{"formula": "NbPd2", "sg": "Cmcm", "xc": "r2SCAN", "density [g/cm³]": 10.80, "mean distance to the nearest neighbour [Å]": 2.738, "lattice constant a [Å]": 8.397, "lattice constant b [Å]": 4.887, "lattice constant c [Å]": 4.582, "mean distance from the Pd site to its 12 nearest neighbours [Å]": 2.807}
{"formula": "Y2SbSe", "sg": "P4/mmm, #123", "xc": "r2SCAN", "density [g/cm³]": 5.809, "mean distance to the nearest neighbour [Å]": 2.996, "lattice constant a [Å]": 4.250, "lattice constant c [Å]": 5.992, "mean distance from the Y site to its 6 nearest neighbours [Å]": 3.002}
{"formula": "Hf3Mg2GeO10", "sg": "Cm, #8", "xc": "r2SCAN", "density [g/cm³]": 6.718, "mean distance to the nearest neighbour [Å]": 1.964, "lattice constant a [Å]": 10.14, "lattice constant b [Å]": 3.894, "lattice constant c [Å]": 10.23, "β of the conventional cell [°]": 91.39}
{"formula": "TaS4", "sg": "P4/mcc, #124", "xc": "PBEsol", "density [g/cm³]": 5.623, "mean distance to the nearest neighbour [Å]": 2.259, "lattice constant a [Å]": 5.475, "lattice constant c [Å]": 6.092, "mean distance from the S site to its 5 nearest neighbours [Å]": 2.599}
{"formula": "GaPt2TiSr", "sg": "I-4m2, #119", "xc": "r2SCAN", "density [g/cm³]": 9.838, "mean distance to the nearest neighbour [Å]": 2.720, "lattice constant a [Å]": 4.166, "lattice constant c [Å]": 11.58, "mean distance from the Ga site to its 4 nearest neighbours [Å]": 2.589}
{"formula": "W3Ta2Ti", "sg": "P4/mmm, #123", "xc": "r2SCAN", "density [g/cm³]": 16.10, "mean distance to the nearest neighbour [Å]": 2.775, "lattice constant a [Å]": 3.218, "lattice constant c [Å]": 9.571, "mean distance from the W site to its 8 nearest neighbours [Å]": 2.779}
{"formula": "La3Fe2Au2", "sg": "C2/m", "xc": "PBEsol", "density [g/cm³]": 9.567, "mean distance to the nearest neighbour [Å]": 2.649, "lattice constant a [Å]": 11.20, "lattice constant b [Å]": 3.860, "lattice constant c [Å]": 8.130, "β of the conventional cell [°]": 114.3}
{"formula": "Zn5Cd3S8", "sg": "P3m1, #156", "xc": "r2SCAN", "density [g/cm³]": 4.417, "mean distance to the nearest neighbour [Å]": 2.375, "lattice constant a [Å]": 3.922, "lattice constant c [Å]": 25.98, "mean distance from the Cd site to its 4 nearest neighbours [Å]": 2.502}